{"formula": "amorphous In-Ga-Zn oxide (In:Ga:Zn = 1:2:1)", "case": "Ga atom (bonded to 5 O; 2.60 Å from the defect) at an O vacancy (charge +2; the missing O was bonded to 1 In and 3 Ga; nearest metals In at 2.0 Å, Ga at 2.3 Å, Ga at 2.3 Å, Ga at 2.6 Å and Ga at 3.4 Å)", "xc": "r2SCAN meta-GGA", "remark": "such values missed their lab check; a learned potential made the glass; includes a lasting rearrangement of the glass", "quadrupole coupling C_Q of ⁷¹Ga [MHz]": 19.1, "field-gradient asymmetry η": 0.41}
{"formula": "hexagonal zirconium", "sg": "P63/mmc, #194", "case": "(10-10)[-12-10] shear loading, all other σij = 0", "xc": "RPBE", "remark": "the same calculation in r2SCAN missed its lab check", "ideal shear strength (first peak of the true stress) [GPa]": 2.38}
{"formula": "non-crystalline In-Ga oxide of metal composition In:Ga = 1:5", "case": "nearest metal to an H on metal at an O vacancy holding one H (charge -1; with two electrons trapped on metals)", "xc": "LAK on r2SCAN geometries", "remark": "such values missed their lab check; a learned potential made the glass; some sites may ionize in a larger cell; some sites include a lasting rearrangement of the glass; most sites are probably less stable than at charge +1", "size of the quadrupole coupling C_Q of ⁷¹Ga (mean over 22 sites where that is Ga) [MHz]": 21.3, "size of the quadrupole coupling C_Q of ⁷¹Ga (lowest of 22 sites where that is Ga) [MHz]": 7.8, "size of the quadrupole coupling C_Q of ⁷¹Ga (highest of 22 sites where that is Ga) [MHz]": 38.0, "scatter (1σ) of the size of the quadrupole coupling C_Q of ⁷¹Ga (over 22 sites where that is Ga) [MHz]": 7.8, "size of the quadrupole coupling C_Q of ⁷¹Ga (mean over the 11 sites where it's bonded to 3 O and 1 H) [MHz]": 21.9, "size of the quadrupole coupling C_Q of ⁷¹Ga (mean over the 10 sites where it's bonded to 4 O and 1 H) [MHz]": 19.4}
{"formula": "non-crystalline Ga-Zn oxide of metal composition Ga:Zn = 5:1", "case": "H atom (neighbours Ga at 1.57 Å (which has 3 O); nearest O at 2.26 and 2.42 Å) at an O vacancy with one H 2.5 Å away (charge 0; as H on metal; the missing O was bonded to 2 Ga and 1 Zn; the metals nearest to the vacant site are Ga at 1.7 Å, Ga at 1.8 Å, Zn at 2.4 Å, Ga at 2.9 Å and Ga at 3.1 Å)", "xc": "HSE06 on r2SCAN geometries", "remark": "not checked against measurements; a learned potential made the glass; this form is never the stable one in HSE06", "isotropic ¹H hyperfine coupling [MHz]": 4.0, "principal ¹H hyperfine value (smallest in size) [MHz]": 2.0, "principal ¹H hyperfine value (middle in size) [MHz]": 2.5, "principal ¹H hyperfine value (largest in size) [MHz]": 7.5}
{"formula": "alpha-quartz germanium dioxide", "case": "Al–H defect pair (Al_Ge–H_i), charge +1, spin 1/2, about C1 symmetry, nucleus: Ge with 4 O at 1.73 to 1.75 Å, 4.02 Å from the atom with the most spin", "xc": "DD-PBE0 on HSE06 geometries", "remark": "HSE06, which gave the structure, may spread the hole too far; the isotropic part lacks core polarization", "isotropic ⁷³Ge hyperfine coupling a [MHz]": 2.28, "axial ⁷³Ge hyperfine coupling b (A∥ = a + 2b) [MHz]": -0.13}
{"formula": "pristine Ru(0001)", "case": "band of the C-H stretch of CH3 bonded to N (the higher in wavenumber of 2 such; 2 modes per cell) at the reacting site before the step SiMe3* → SiMe2* + Me* (earlier: SiMe3(NMe2) dissociates at its bond to NMe2), 1.0 nm² supercell", "xc": "DFT (PBEsol)", "remark": "such values missed their lab check in r2SCAN+rVV10", "harmonic wavenumber (intensity-weighted mean) [cm-1]": 2894}
{"formula": "monoclinic hafnium oxide", "case": "C–vacancy defect pair (C_O–Va_O), 3-fold Hf-coordinated O site (mean distance 2.08 Å) and 3-fold Hf-coordinated O site (mean distance 2.08 Å), total magnetic moment 1 μB for q = +3 and 0 μB for q = +2, metastable configuration for q = +2", "xc": "HSE06 hybrid DFT", "remark": "it has rearranged away from the named sites; one charge is never the lowest (negative U); such barriers missed their lab check, and real ones can be far lower", "classical capture barrier from the configuration-coordinate curves (electron capture at charge +3) [eV]": 1.23, "Marcus capture barrier (electron capture at charge +3) [eV]": 0.58}
{"formula": "hydrogenated amorphous silicon (a-Si:H) containing 10% hydrogen (H12Si108 supercell)", "case": "one Ar atom, at one cell's bottleneck, in a ring of 11 Si atoms, centred 2.18 Å from the nearest atom of the undisturbed glass, closest contact Ar to Si 2.61 Å, at the transition state", "xc": "r2SCAN+rVV10", "remark": "a learned potential made the glass", "harmonic wavenumber of the guest with the glass held still (highest mode) [cm-1]": 310, "harmonic wavenumber of the guest with the glass held still (2nd highest mode) [cm-1]": 260}
{"formula": "reaction 1/2 [CoCl2]2(g) + 5 SiH3Cl(g) → CoSi2(s) + 1/2 SiCl4(g) + 5/2 SiCl2(g) + 15/2 H2(g)", "xc": "r2SCAN+rVV10//rev-vdW-DF2", "remark": "this method missed its lab check, putting depositions too far uphill", "electronic reaction energy [eV]": 0.68, "reaction free energy with each gas at 1 bar (200 °C) [eV]": -2.13, "reaction free energy with each gas at 1 bar (300 °C) [eV]": -2.64, "reaction free energy with each gas at 1 bar (400 °C) [eV]": -3.17}
{"formula": "a shorted capacitor of polar (Pca21) Hf0.5Zr0.5O2 (111) between Ir(111) electrodes", "case": "6 cation planes thick, ordered alloy, fcc Ir strained to fit the film, abrupt single-domain model, polarization counted from cubic fluorite, with 1/2 O removed and 1/2 F added for each outermost cation at its top interface", "xc": "LDA on r2SCAN+rVV10 geometries", "remark": "not checked against measurements; such voltages were far off in lab checks, mostly with the wrong sign", "built-in voltage (top electron barrier minus bottom, at zero displacement field) [V]": -0.20}
{"formula": "reaction WO2Cl2(g) + 3/8 (CH3)2NNH2(g) → W(s) + 3/4 CO2(g) + 3/8 N2(g) + 2 HCl(g) + 1/2 H2O(g)", "xc": "CCSD(T) with measured sublimation enthalpies", "reaction enthalpy at 298 K [eV]": 0.86}
{"formula": "polar o-Hf0.5Zr0.5O2 co-doped on the cation sublattice with Ca (6.25%) and Ta (12.5%)", "case": "stress-free, one Hf13Zr13Ta4Ca2O64 SQS, monodomain, 1 = long axis, 3 = polarization direction with fluorite as the nonpolar reference", "xc": "HSE06 hybrid DFT", "remark": "not checked against measurements", "elastic constant C44 [GPa]": 87, "elastic constant C55 [GPa]": 76, "elastic constant C66 [GPa]": 119}